r2SCAN+U predicts that CaMg14NiO16 [Pmmm] has a mass density of 3.75 g cm⁻³ and a decomposition energy (negative if stable) of 37 meV per atom.
r2SCAN+rVV10 gives MgTe3O8 [P42/m] a mass density of 6.10 g cm⁻³, a decomposition energy (negative if stable) of 97 meV per atom and a cohesive energy of 4.05 eV per atom.
DFT-r2SCAN predicts that O6SnTi2 [P42/mnm] (without spin polarization) has a mass density of 5.22 g cm⁻³ and a cohesive energy of 6.08 eV per atom.
DFT-r2SCAN gives CTlZr3 [Pm-3m] (without spin polarization) a mass density of 8.52 g cm⁻³, a cohesive energy of 5.89 eV per atom and a DOS(EF) of 0.515 per eV per atom.
DFT-r2SCAN gives Ti3MoRh [Cmcm] a mass density of 7.34 g cm⁻³, a decomposition energy (negative if stable) of 6 meV per atom, a cohesive energy of 5.47 eV per atom and a DOS(EF) of 0.72 per eV per atom.
DFT-r2SCAN predicts that Ag6In2Zn [P42/mnm] has a mass density of 9.68 g cm⁻³, a decomposition energy (negative if stable) of 24 meV per atom, a cohesive energy of 2.63 eV per atom and a DOS(EF) of 0.27 per eV per atom.
DFT-r2SCAN gives Ba2LaO6Ru [C2/m] a mass density of 6.47 g cm⁻³, a decomposition energy (negative if stable) of -32 meV per atom and a cohesive energy of 5.78 eV per atom.
r2SCAN+rVV10 gives Cl2DyI [C2/m] a mass density of 4.39 g cm⁻³ and a decomposition energy (negative if stable) of 28 meV per atom.